Simulation summary

Q: What does DFT (PBEsol) give for Ti$_{4}$C$_{3}$N in Pm$\bar{3}$m (-1.5% [001] uniaxial strain) (remark: without LO-TO splitting)?
A: The maximum zone-center phonon frequency (no LO-TO splitting) is 640 cm-1.